Task: estimate the r2SCAN+rVV10 result for CoTlS4 [No. 2].
Answer: centroid of the occupied S 3p PDOS (E_VBM = 0) -4.02 eV

Task: estimate the DFT (r2SCAN) result for RuSc2Ge2 [No. 12].
Answer: main component V_zz of the EFG tensor at Ru 5.04 ×10²¹ V/m², Ru-site field-gradient asymmetry parameter 0.67, Ru NQCC (absolute value) 56.1 MHz and frequency of the uppermost Ru NQR line 15.7 MHz

Task: estimate the DFT (r2SCAN) result for W5V2Ti [No. 139].
Answer: Ti 3d projected DOS at the Fermi level (states/eV per Ti atom) 1.00, V 3d projected DOS at the Fermi level (states/eV per V atom) 0.87 and W 5d projected DOS at the Fermi level (states/eV per W atom) 0.66

In the lab, GaN (P63mc) shows a density of 6.15 g/cm³ (298 K). In the lab, GaN (wurtzite, P63mc) shows a cohesive energy of 4.48 eV per atom.
Task: estimate the DFT (r2SCAN) result for gallium mononitride (GaN) [No. 136].
Answer: E above hull 56 meV per atom, E_coh 4.41 eV/atom and ρ 5.84 g/cm³

Q: What does DFT (r2SCAN) give for Zr3Fe8Cu [R3m]?
A: The E_f is -0.1 eV/atom.

Task: estimate the r2SCAN+U result for URb2Br4Cl2 [No. 12].
Answer: cell volume per atom 35 Å³ per atom

Task: estimate the r2SCAN+rVV10 result for Sn3EuI8 [No. 166].
Answer: electron occupation of the 5p subshell per iodine atom 5.2 and centroid of the occupied I 5p PDOS (E_VBM = 0) -3.77 eV

Q: What does DFT (r2SCAN) give for IrNi4W [No. 216]?
A: The main component V_zz of the EFG tensor at W is 0.00 ×10²¹ V/m², the main component V_zz of the EFG tensor at Ni is -0.81 ×10²¹ V/m², the Ni-site field-gradient asymmetry parameter is 0.00, the Ni NQCC (absolute value) is 3.19 MHz, the frequency of the uppermost Ni NQR line is 1.60 MHz and the main component V_zz of the EFG tensor at Ir is 0.00 ×10²¹ V/m².

Q: What does DFT (r2SCAN) give for PuLa3K3O8 [No. 166]?
A: The magnetization is 0.16 T.

Q: What does DFT (r2SCAN) give for FeTiSi2 [No. 55]?
A: The electronic density of states at the Fermi level N(E_F) is 0.47 per eV per atom.

Q: What does DFT (r2SCAN) give for Au8Hf [No. 139]?
A: The average Bader volume per Hf atom is 12.3 Å^3 and the average Bader volume per Au atom is 18.6 Å^3.

Q: What does DFT (r2SCAN) give for Ag2Mg5La [No. 71]?
A: The shear modulus G is 18.4 GPa, the elastic modulus is 49.2 GPa, the Poisson's coefficient ν is 0.33, the ρ is 4.19 g/cm³, the hydrostatic bulk modulus is 48.9 GPa and the A^U is 3.1.

Task: estimate the r2SCAN+U result for PdFe2O5 [No. 15].
Answer: calculated E_g^dir 1.03 eV

Q: What does r2SCAN+rVV10 shifted to the HSE06 gap give for C8H12N2NiO4S [No. 26]?
A: The n_∞ is 1.70, the high-frequency dielectric constant is 2.89, the refractive index at a wavelength of 589 nm is 1.73, the Δn (long-wavelength limit) is 0.084, the birefringence at a wavelength of 589 nm is 0.092 and the Abbe's number is 42.

Q: What does DFT (r2SCAN) give for Y3Au7Ga4 [C2/m]?
A: The Im ε_inter at ħω = 0.5 eV is 88, the Im ε_inter at ħω = 0.75 eV is 56, the Im ε_inter at ħω = 1 eV is 39, the Im ε_inter at ħω = 1.25 eV is 28, the Im ε_inter at ħω = 1.5 eV is 24 and the Im ε_inter at ħω = 2 eV is 19.

Q: What does r2SCAN+rVV10 give for TiNaCsBr6 [No. 149]?
A: The average net Bader charge per Cs atom is 0.88 e, the average net Bader charge per Na atom is 0.87 e, the average net Bader charge per Ti atom is 1.97 e and the average net Bader charge per Br atom is -0.62 e.

Q: What does DFT (r2SCAN) give for Zn3Tm [No. 62]?
A: The nearest-neighbour spacing d(Zn–Zn) is 2.54 angstrom and the first-neighbor distance r(Tm–Zn) is 2.92 angstrom.

Task: estimate the r2SCAN+U result for K2Ni(SO4)2·6H2O [P21/c].
Answer: magnetization 0.073 T

Task: estimate the r2SCAN+rVV10 result for AlNS2Cl6 [P21/m].
Answer: energy offset between the first and second valence bands 0.00 eV

Q: What does DFT (r2SCAN) give for Sn3AgPd4Ba2 [No. 115]?
A: The L* (CIELAB colour) is 77, the CIE a* is 3, the b* (CIELAB color) is 13 and the chroma in the CIE L*a*b* colour space is 13.

Q: What does r2SCAN+U give for W2CaO6 [No. 12]?
A: The ratio of bulk to shear moduli (K/G) is 2.25, the longitudinal wave velocity is 4.94 km/s, the sound velocity v_T (shear mode) is 2.61 km/s, the mean sound velocity v_m is 2.92 km/s, the θ_Debye is 367 K and the minimum lattice contribution to the thermal conductivity is 1.0 W/(m·K).

Task: estimate the r2SCAN+rVV10 result for Ba7SrPd3 [Cm].
Answer: elastic constant C44 8.7 GPa, elastic constant C55 3.2 GPa, elastic constant C66 3.6 GPa, elastic constant C15 0.0 GPa, elastic constant C25 -2.7 GPa and elastic constant C35 2.7 GPa

Task: estimate the r2SCAN+rVV10 result for C12H12Cl3N2Sb [P-1].
Answer: average electron effective mass 2.20 m_e

Task: estimate the r2SCAN+U+rVV10 result for nickel(II) hexachlorostannate(IV) (NiSnCl6) [No. 163].
Answer: cell volume per atom 24 Å³ per atom

Task: estimate the DFT (r2SCAN) result for ordered Ta0.5Nb0.5Pd2 [No. 47].
Answer: elastic constant C11 292 GPa, elastic constant C12 212 GPa, elastic constant C13 118 GPa, elastic constant C22 291 GPa, elastic constant C23 186 GPa and elastic constant C33 356 GPa

Task: estimate the DFT (r2SCAN) result for W3ZrRb2O12 [No. 166].
Answer: E above hull 20 meV per atom, E_coh 6.21 eV/atom, ρ 5.92 g/cm³ and spin-orbit-corrected formation energy per atom -2.579 eV/atom

Task: estimate the r2SCAN+U result for TiNiF6 [No. 225].
Answer: average electron effective mass 34.00 m_e

Q: What does DFT (r2SCAN) give for BiCdS2Br [C2/m]?
A: The dE_g/dP is 33.0 meV/GPa, the calculated band-gap deformation potential dE_g/d ln V is -1.25 eV, the calculated volume deformation potential of the minimum direct band gap is -1.25 eV and the hydrostatic bulk modulus is 37.9 GPa.

Task: estimate the DFT (r2SCAN) result for YInS3 [R-3].
Answer: energy offset between the first and second valence bands 0.00 eV

Task: estimate the DFT (r2SCAN) result for AgSb2O6 [No. 12].
Answer: average Bader volume per Ag atom 15.8 Å^3, average Bader volume per Sb atom 9.1 Å^3 and average Bader volume per O atom 13.5 Å^3

Q: What does DFT (r2SCAN) give for Al3PdLa [No. 119]?
A: The R at λ = 450 nm is 56 %, the R at λ = 550 nm is 49 %, the R at λ = 633 nm is 49 % and the R at λ = 650 nm is 49 %.

Q: What does r2SCAN+rVV10 shifted to the HSE06 gap give for DyFrTe4 [No. 125] (remark: 4f levels left out)?
A: The calculated E_onset − E_g is 1.25 eV, the direct optical absorption onset E_onset at 10 μm⁻¹ is 2.02 eV, the α at 589 nm (direct transitions only) is 11 per μm and the ideal PCE at 0.5 μm absorber thickness (direct transitions only) is 5.7 %.